Task: estimate the r²SCAN+rVV10 result for the reaction MoCl4* → MoCl3* + Cl* (further dissociation; following MoCl5 → MoCl4* + Cl*; the grafted Mo is bonded to one Ru of the surface) on clean ruthenium (0001) surface (1.01 nm² surface cell) (remark: not checked against measurements; other bonds change too).
Answer: net energy change on reaction, ΔE -0.43 eV

Q: What does r²SCAN+rVV10//rev-vdW-DF2 give for the surface reaction SiF_ads + H_ads → HF_ads + Si_ads on Mo(110) (remark: not checked against measurements)?
A: The reaction energy with each species adsorbed separately is 2.04 eV.